Simulation summary

EAM (force field) gives Pt7Ta [C2/m] a bulk modulus B of 240 GPa. PBEsol gives Co5WCr2 [Cmmm] a bulk modulus B of 288 GPa. HSE06 gives Ru4ZrMg2Ge [P4/mmm] a bulk modulus B of 182 GPa. PET-OMat-S (machine-learned potential) predicts that GaCd5Mn2 [Pbam] (on the lattice of Mn2Zn5Ga) has a bulk modulus B of 292 GPa.